Computed values

amorphous InGaZnO₄, H atom (neighbours Zn at 1.74 Å (which has 4 O), In at 2.12 Å (4 O); nearest O at 2.25 and 2.40 Å; H at 2.13 Å) with the most spin in its sphere at an O vacancy holding two H (charge +1; as two H on metals; the missing O was bonded to 2 In, 1 Ga and 1 Zn; nearest metals In at 2.1 Å, Zn at 2.2 Å, Ga at 2.3 Å, In at 2.7 Å and Zn at 3.1 Å); DFT (r2SCAN) (remark: a learned potential made the glass; the structure isn't a minimum in HSE06; this form is never the stable one in HSE06); isotropic ¹H HFCC: 861 MHz; principal hyperfine parameter Aii of ¹H (smallest in magnitude): 858 MHz; middle eigenvalue of the ¹H hyperfine matrix (ordered by magnitude): 860 MHz; largest-magnitude eigenvalue of the ¹H hyperfine matrix: 865 MHz